First-principles data

r²SCAN gives helium at an interstitial site in cubic cobalt monosilicide (CoSi) in P213 (most stable site, He next to 2 Co and 1 Si) a net Bader charge of helium of -0.14 e and a He Bader volume of 3.3 Å3. r²SCAN gives Tl-doped InGaZnO4 (R3m, 11.1% of Zn sites substituted, 1.4×10²¹ cm⁻³) (crystal with Ga and Zn in separate layers, periodic array of neutral dopants, at the undoped r2SCAN lattice, no spin-orbit coupling) (remark: the same calculation in HSE06 missed its lab check) a c-axis optical effective mass of the undoped host at the same electron density in the rigid-band approximation of 0.519 mₑ and a rigid-band optical mass m*_opt perpendicular to c of the undoped crystal at matched electron density of 0.444 mₑ. r²SCAN-D4//ωB97X-D3(BJ) gives the gas-phase addition reaction of MoO2Br2 with HCOOH giving MoO(HCOO)(OH)Br2 (remark: not checked against measurements) a Δ‡H at 298 K (singlet PES, referenced to separated reactants) of -1.5 kJ mol⁻¹. rev-vdW-DF2 predicts that adsorbed CO on the mixed Ru/Si-terminated (110) surface of CsCl-type RuSi with a precoverage of 14.4 Si atoms per nm² (0.97 nm² cell) (remark: an adsorbed state may be short-lived) has a minimum bond length from adsorbed-species carbon to surface silicon of 1.95 Å and a carbon–oxygen bond length in the adsorbate of 1.21 Å. HSE06 ΔSCF on r²SCAN+rVV10 geometries gives a Cl atom (in Cl3Si; bonded to Si; one of 3 alike) of reacted SiCl4 (split into Cl3Si (on O) and Cl (with no bond to the surface)) on a-Ta2O5 with OH coverage of 4.7 nm⁻² (coverage 0.79 per nm²) (remark: its lab check passed, but had no case like this; one small patch, and a learned potential made the glass; the surface is metastable, as it has a lower form; other products may be lower) an EB(Cl 2p3/2) (adsorbate-free surface E_vac = 0, calibrated to one experimental line) of 204.28 eV. r²SCAN ΔSCF on r²SCAN+rVV10 geometries predicts that a C atom (in C6H17N3Zr; bonded to 3 H and N; one of 5 alike) of the adsorbed product of the step O-Zr(NMe2)3* + H → O-Zr(NMe2)2(NMeCH2)* + H2 (earlier: Zr(NMe2)4 binds at O-H and loses NMe2 as HNMe2) on α-cristobalite SiO2 (101) with silanol number αOH = 4.9 nm⁻² (single silanols) (coverage 0.61 per nm²) (remark: not checked against measurements; the product may have lower forms) has a ΔEB C 1s relative to Zr(NMe2)4 in the gas phase, C with 3 H and N neighbours, averaged over 8 atoms of -0.14 eV, an initial-state part of the C 1s shift (relative to C bonded to 3 H and N in gaseous Zr(NMe2)4, a mean over 8 such atoms) of 0.54 eV and a final-state (screening) part of the C 1s shift relative to C bonded to 3 H and N in gaseous Zr(NMe2)4, a mean over 8 such atoms of -0.68 eV. HSE06 on r²SCAN geometries gives a Zn atom (bonded to 4 O; 3.25 Å from the defect) at an O vacancy holding one H (charge +1; as H on metal; the missing O was bonded to 4 Zn; nearest metals Zn at 1.7 Å, Zn at 2.0 Å, Zn at 2.2 Å, Zn at 2.7 Å and Zn at 3.2 Å) in amorphous Ga-Zn oxide (Ga:Zn = 1:2) (remark: such values missed their lab check; a learned potential made the glass) a ⁶⁷Zn C_Q of 25.6 MHz. DD-PBE0 on HSE06 geometries predicts that substitutional magnesium on the gallium site paired with substitutional nitrogen on the oxygen site in monoclinic gallium(III) oxide (charge +3, spin 1/2, on the O site with 3 Ga at a mean 1.91 Å and the Ga site with 6 O at a mean 2.00 Å, about C1 symmetry) has a spin population summed over all Ga atoms of 0.03 electrons, a spin population summed over all Mg atoms of 0.01 electrons, a spin population summed over all N atoms of 0.64 electrons and a spin population summed over all O atoms of 0.33 electrons. HSE06 (relaxed in HSE06) predicts that an O vacancy holding one H in amorphous In-La oxide (In:La = 5:1) (mean over sites) (remark: a learned potential made the glass; not checked against measurements; the RPA puts such levels lower in energy; some of its traps are shallow in r2SCAN, and may ionise in a larger cell) has an E_CBM - E(+/-) of -0.77 eV and an energy separation EC − ET for the +1/-1 transition, each charge state having made any downhill hop of -0.90 eV. LDA on r²SCAN+rVV10 geometries gives an unsupported (001) nanosheet comprising 6 cationic layers of m-ZrO2 (P21/c) (2×1 cell, bare, doped with 1 Sr for Zr and 1 O vacancy per 54 Å² cell, dopants in the middle layers) (remark: not checked against measurements; the doped film is only metastable) a solution energy relative to rock-salt SrO and monoclinic ZrO2 of 0.792 eV per Sr and an absolute change in vacuum-level offset upon doping of 0.55 eV. LC-ωPBE-D3(BJ)/SMD//B3LYP-D4 with no outer waters and a literature proton hydration energy gives the acid–base equilibrium [Y(H3SiO4)(H2O)7]²⁺ ⇌ H⁺ + [Y(H3SiO4)(OH)(H2O)6]⁺ in aqueous medium (ligand, in any protonation state: silicate) (remark: the same calculation in ωB97M-V/SMD missed its lab check; the method's mean absolute error on like measurements is 4.1 log units) an acid dissociation constant (pKa) at 25 °C of 9.6. r²SCAN+rVV10 predicts that the reaction La* + 3 Cl* + 3 HNMe2(g) → La vacancy + La(NMe2)3(g) + 3 HCl(g) at a top La atom (originally bonded to 8 Cl) on LaCl3(10-10) facet (1.96 nm² cell) (remark: this method missed its lab check on which materials etch) has an overall energy of reaction per atom etched of 9.35 eV. r²SCAN+rVV10 gives the etch step (*Ge)(*Si)(*SiF)GeF + HF(g) → (*Ge)(*SiF)GeF2 + *SiH (HF breaking the Ge-Si back bond) on F-terminated Si0.5Ge0.5(100)-(2×1) with one F per dimer atom (at the Ge that starts bonded to F at 1.75, Si at 2.40, Si at 2.47 and Ge at 2.44 Å, whose 2.40 Å bond breaks, 1.22 nm² cell) (remark: one random arrangement of the alloy) a product Ge-F bond length (new bond) of 1.74 Å and a product Si-H bond length (new bond) of 1.49 Å. optB88-vdW//rev-vdW-DF2 gives the reaction Ni(tmeda)Cl2(g) + H2O2(g) → Ni(s) + tmeda(g) + O2(g) + 2 HCl(g) (tmeda: tetramethylethylenediamine) (remark: this method missed its lab check, putting depositions too far uphill) a reaction energy without zero-point or thermal corrections of 2.21 eV, a Gibbs free energy change at 200 °C for gaseous reactants and products each at 1 bar of 0.42 eV, a Gibbs free energy change at 300 °C for gaseous reactants and products each at 1 bar of 0.11 eV and a Gibbs free energy change at 400 °C for gaseous reactants and products each at 1 bar of -0.19 eV. HSE predicts that substitutional carbon on the oxygen site paired with substitutional sulfur on the oxygen site in monoclinic hafnia in P21/c (charge -1, spin 1/2, on the O site with 4 Hf at a mean 2.20 Å and the O site with 3 Hf at a mean 2.08 Å, about C1 symmetry, nucleus: C with 4 Hf at 2.17 to 2.26 Å and 1 S at 2.39 Å, part of the defect and with the most spin) (remark: this charge is never the stable one) has a smallest-magnitude principal value of the ¹³C hyperfine tensor of 1.13 MHz, an A(¹³C) principal value (second largest in magnitude) of 1.68 MHz, a largest-magnitude principal component of the carbon-13 HFC tensor of 138 MHz and a core polarisation term of the ¹³C isotropic HFCC of -52.6 MHz. ωB97M-V//ωB97X-D3(BJ) gives the gas-phase oxidative addition Ru(tmm)(CO)2 + H2S → RuH(tmm)(SH)(CO)2 (tmm: trimethylenemethane) (remark: this method missed its lab check on transition metals' reaction enthalpies; a species has a lower, rearranged form; a species is a high-lying triplet, not what would really form) a 298 K reaction enthalpy of 79.0 kJ mol⁻¹, a ΔGr at 1 bar and 100 °C of 126.5 kJ mol⁻¹, a ΔGr at 1 bar and 200 °C of 139.2 kJ mol⁻¹, a ΔGr at 1 bar and 300 °C of 151.5 kJ mol⁻¹ and a ΔGr at 1 bar and 400 °C of 163.6 kJ mol⁻¹.